First-principles data

Cs$_{2}$AgAuCl$_{2}$Br$_{4}$(100) (I4/mmm, no. 139), 15.1 Å thin film by HSE06 -> surface energy σ 0.09 J m⁻²
Ca$_{3}$Zn(100) (Pnma, no. 62), 11.8 Å thin film by HSE06 (remark: doubtful: it includes the strain energy of another functional's geometry) -> surface energy σ 0.59 J m⁻²
CuSnBiTe$_{3}$(010) (P2$_{1}$/m, no. 11), 8.5 Å thin film by BEEF-vdW (remark: doubtful: it includes the strain energy of another functional's geometry) -> surface energy σ 0.21 J m⁻²
HfTa$_{4}$C$_{5}$(001) (I4/m, no. 87), 6.7 Å thin film by PET-OMAD-S (machine-learned potential) -> surface energy σ 1.73 J m⁻²
Ti$_{3}$SiC(001) (Pnma, no. 62), 5.9 Å thin film by N12 (remark: doubtful: it includes the strain energy of another functional's geometry) -> surface energy σ 2.69 J m⁻²
Y$_{3}$AuAl$_{3}$Si$_{2}$(10$\bar{1}$0) (P$\bar{6}$2m, no. 189), 17.9 Å thin film by HSE06 (remark: doubtful: it includes the strain energy of another functional's geometry) -> surface energy σ 1.10 J m⁻²
Ruddlesden-Popper Rb$_{3}$Cd$_{2}$Cl$_{7}$(001), 13.1 Å thin film by HISS+SOC (remark: doubtful: it includes the strain energy of another functional's geometry) -> surface energy σ 0.10 J m⁻²
Cr$_{4}$ZnC$_{2}$P(11$\bar{2}$0) (P$\bar{6}$m2, no. 187), 5.7 Å thin film by LDA (remark: doubtful: it includes the strain energy of another functional's geometry) -> surface energy σ 2.71 J m⁻²
Ru$_{2}$IrSi$_{3}$(101) (P4/mmm, no. 123), 5.6 Å thin film by PBEsol -> surface energy σ 2.14 J m⁻²
Fe$_{2}$RhAu(100) (I4/mmm, no. 139), 3.8 Å thin film by PBEsol -> surface energy σ 2.14 J m⁻²
LuWO$_{4}$(010) (P2/c, no. 13), 16.4 Å thin film by HSE03 (remark: doubtful: it includes the strain energy of another functional's geometry) -> surface energy σ 0.63 J m⁻²
AuSn$_{3}$Sb(001) (P2$_{1}$/c, no. 14), 12.0 Å thin film by PBEsol -> surface energy σ 0.45 J m⁻²
MgScRhPd(110) (F$\bar{4}$3m, no. 216), 4.5 Å thin film by HISS (remark: doubtful: it includes the strain energy of another functional's geometry) -> surface energy σ 1.41 J m⁻²
RbLiSnCl$_{6}$(11$\bar{2}$0) (P312, no. 149), 13.0 Å thin film by HSE06 -> surface energy σ 0.21 J m⁻²
BaCoO$_{2}$(10$\bar{1}$0) (P3$_{1}$21, no. 152), 11.5 Å thin film by GAM (remark: doubtful: it includes the strain energy of another functional's geometry) -> surface energy σ 0.58 J m⁻²
TiTaNbMo$_{6}$(100) (Fmm2, no. 42), 9.1 Å thin film by PBEsol -> surface energy σ 2.84 J m⁻²
Sc$_{4}$SbTe$_{3}$(100) (I4/mmm, no. 139), 14.5 Å thin film by LDA (remark: doubtful: it includes the strain energy of another functional's geometry) -> surface energy σ 0.59 J m⁻²
BaFeRhAs$_{2}$(100) (I$\bar{4}$m2, no. 119), 7.9 Å thin film by r2SCAN -> surface energy σ 0.69 J m⁻²
CaNi$_{2}$Cu$_{4}$(100) (I4/mmm, no. 139), 9.3 Å thin film by r2SCAN -> surface energy σ 1.48 J m⁻²
ScTi2Ga4 (I4/mmm), (101) surface, 12.5 Å film by PET-OMat-S (machine-learned potential) -> surface energy σ 1.29 J m⁻²
Zr$_{2}$Ti$_{3}$Si$_{4}$(010) (P2$_{1}$/c, no. 14), 6.8 Å thin film by r2SCAN -> surface energy σ 2.47 J m⁻²
ScCu3Ga2 (P63/mmc), (10-10) surface, 10.7 Å film by SOGGA (remark: doubtful: it includes the strain energy of another functional's geometry) -> surface energy σ 1.74 J m⁻²
Au$_{7}$Cu$_{2}$(10$\bar{1}$0) (P$\bar{6}$2m, no. 189), 6.7 Å thin film by PBEsol -> surface energy σ 1.29 J m⁻²
AlBiS2 (P2/c), (010) surface, 10.5 Å film by WC (remark: doubtful: it includes the strain energy of another functional's geometry) -> surface energy σ 0.62 J m⁻²